First-principles data

Crystal, Symmetry, Case, Functional, Remark, Total energy with respect to the R3 configuration with 100% unlike-atom pairs [meV per atom]
yttrium chromium aluminum oxide (YCr2AlO6), R3, "50% unlike-species pairs, R3 ordering", PET-OMat-S+D3(BJ) (machine-learned potential), not the ground state, -10.92
MgSnSi2O6, R-3, "25% unlike-species pairs, R3 ordering", r²SCAN+rVV10, -, -140.1
lithium sodium lead chloride (LiNaPb2Cl6), R3, "38% unlike-species pairs, R3 ordering", GGA-PBEsol, -, 16.60